When Os3W (P63/mmc) is calculated with DFT (r2SCAN), the heat of formation is -0.05 eV/atom.

We ran HSE06+D3 on WOI2 (P-1) and found that its heat of formation is -0.70 eV/atom.

When Be2Cu3O5 (P42/mmc) is calculated with r²SCAN+U, the heat of formation is -1.68 eV/atom.

When ordered BeSe0.5S0.5 (I-42d) is calculated with DFT (r2SCAN), the heat of formation is -1.07 eV/atom.

We ran DFT (r2SCAN) on SnYSrSb3 (R-3m) and found that its heat of formation is -0.85 eV/atom.

We ran r²SCAN+rVV10 on SbOF (P21/m) and found that its heat of formation is -1.92 eV/atom.

When AlNiBaSi2 (R-3m) is calculated with DFT (r2SCAN), the heat of formation is -0.53 eV/atom.

We ran DFT (r2SCAN) on Cu4RhMn2 (Cmmm) and found that its heat of formation is -0.14 eV/atom.

We ran DFT (r2SCAN) on Cu2Nb (P6/mmm) (spin-restricted) and found that its heat of formation is -0.02 eV/atom.

We ran r²SCAN+rVV10 on IrBiYSe5 (P21/m) and found that its heat of formation is -0.92 eV/atom.

We ran DFT (r2SCAN) on CuSiO (P1) and found that its heat of formation is -1.46 eV/atom.

When Mo2FeK3O9 (Cmcm) is calculated with DFT (r2SCAN), the heat of formation is -2.09 eV/atom.

We ran r²SCAN+rVV10 on MoNbGaO7 (Cc) and found that its heat of formation is -2.38 eV/atom.

When BeSnBi2 (P3m1) is calculated with r²SCAN+rVV10, the heat of formation is 0.04 eV/atom.

When WTiN3 (Cm) is calculated with DFT (r2SCAN), the heat of formation is -1.02 eV/atom.

When ordered Cd0.2Zn0.8Te (I-4) is calculated with DFT (r2SCAN), the heat of formation is -0.56 eV/atom.

We ran DFT (r2SCAN) on Nb3Ge5 (C2/c) and found that its heat of formation is -0.31 eV/atom.

When MgSn2O5 (Pm) (no spin) is calculated with r²SCAN+U+rVV10, the heat of formation is -2.22 eV/atom.

We ran r²SCAN+rVV10 on SnCoNiCuS4 (P1) and found that its heat of formation is -0.43 eV/atom.

We ran r²SCAN+rVV10 on AlFeCu2Te4 (P-4m2) and found that its heat of formation is -0.22 eV/atom.

When OsLaSi (P4/nmm) is calculated with r²SCAN+rVV10, the heat of formation is -0.69 eV/atom.

When MoVTiSe5 (P-3) is calculated with r²SCAN+rVV10, the heat of formation is -1.02 eV/atom.

We ran DFT (r2SCAN) on Fe4TaTi3Sb4 (P-43m) and found that its heat of formation is -0.29 eV/atom.

When NiCo2SnO6 (Pna21) is calculated with r²SCAN+U+rVV10, the heat of formation is -1.32 eV/atom.